Computed values

[r2SCAN] P at the (10-12)[1-210] symmetric tilt grain boundary in hcp Ru, one solute atom per 0.69 nm² (remark: this method missed its lab check): segregation energy at the most stable site, relative to a substitutional site in bulk Ru (negative = favorable segregation) = -1.50 eV